{"formula": "V12GaCoRh2", "sg": "Fm-3", "xc": "DFT (r2SCAN)", "formation energy [eV/atom]": -0.27}
{"formula": "Sc3FeGa3Sn2", "sg": "No. 189", "xc": "hybrid DFT (HSE06)", "remark": "doubtful: it includes the strain energy of another functional's geometry", "formation energy [eV/atom]": -0.42}
{"formula": "MgSc2Au", "sg": "P4/mmm", "xc": "hybrid DFT (HSE06)", "formation energy [eV/atom]": -0.49}
{"formula": "Pd3MnS4", "sg": "No. 84", "xc": "BEEF-vdW", "remark": "doubtful: it includes the strain energy of another functional's geometry", "formation energy [eV/atom]": -0.41}
{"formula": "Ca6NiSb2", "sg": "No. 189", "xc": "DFT (r2SCAN)", "formation energy [eV/atom]": -0.66}
{"formula": "LaYAl2", "sg": "No. 123", "xc": "hybrid DFT (HSE06)", "remark": "doubtful: it includes the strain energy of another functional's geometry", "formation energy [eV/atom]": -0.47}
{"formula": "YScSb2", "sg": "Pmmn", "xc": "r2SCAN+rVV10", "formation energy [eV/atom]": -1.27}
{"formula": "Pb5CdS6", "sg": "C2/m", "xc": "hybrid DFT (HSE06)", "formation energy [eV/atom]": -0.57}
{"formula": "Ti4TaRu", "sg": "No. 12", "xc": "hybrid DFT (HSE06)", "remark": "doubtful: it includes the strain energy of another functional's geometry", "formation energy [eV/atom]": -0.30}
{"formula": "Co6Al5Ge", "sg": "Cmmm", "xc": "DFT (PBEsol)", "formation energy [eV/atom]": -0.55}
{"formula": "ZnIn4P4S", "sg": "No. 160", "xc": "DFT (r2SCAN)", "formation energy [eV/atom]": -0.46}
{"formula": "Sc6InGaAl4N12", "sg": "No. 8", "xc": "MACE-MPA-0 (machine-learned potential)", "formation energy [eV/atom]": -1.30}
{"formula": "SrAuZn", "sg": "No. 62", "xc": "r2SCAN+D3(BJ)", "formation energy [eV/atom]": -0.60}
{"formula": "Al2SnI4Br2", "sg": "No. 1", "xc": "rev-vdW-DF2", "formation energy [eV/atom]": -0.94}
{"formula": "Mo5Ag", "sg": "No. 12", "xc": "r2SCAN+SOC", "formation energy [eV/atom]": 0.31}
{"formula": "Sr4Cu2Al3", "sg": "No. 12", "xc": "DFT (PBEsol)", "formation energy [eV/atom]": -0.14}
{"formula": "NbNi2", "sg": "No. 194", "xc": "SevenNet-0 (machine-learned potential)", "formation energy [eV/atom]": -0.20}
{"formula": "Ru4Cu3O12", "sg": "No. 204", "xc": "hybrid DFT (HSE06)", "formation energy [eV/atom]": -0.72}
{"formula": "SrY4Se5", "sg": "No. 12", "xc": "BEEF-vdW", "remark": "doubtful: it includes the strain energy of another functional's geometry", "formation energy [eV/atom]": -1.79}
{"formula": "Ta3VCu2", "sg": "No. 38", "xc": "PET-OMAD-S (machine-learned potential)", "formation energy [eV/atom]": 0.09}
{"formula": "TaV2Fe3", "sg": "No. 123", "xc": "hybrid DFT (HSE06)", "remark": "doubtful: it includes the strain energy of another functional's geometry", "formation energy [eV/atom]": 0.39}
{"formula": "BeZnTe2", "sg": "No. 26", "xc": "mBEEF", "formation energy [eV/atom]": -0.48}
{"formula": "CsRbK4Br6", "sg": "No. 12", "xc": "DFT (r2SCAN)", "formation energy [eV/atom]": -2.08}
{"formula": "RuRhCoAl", "sg": "P3m1", "xc": "r2SCAN+rVV10", "formation energy [eV/atom]": -0.22}